Calculated properties

1. N dangling bond (backed by three Ga) with O in place of the N near the interface of Al2O3 on GaN(0001), N-face GaN(000-1)/Al2O3, interface no. 2, 1.3 Å on the GaN side: r2SCAN (remark: one site in one model; shallow levels aren't counted) thermodynamically stable charge state for all Fermi levels in the GaN gap 0.00 e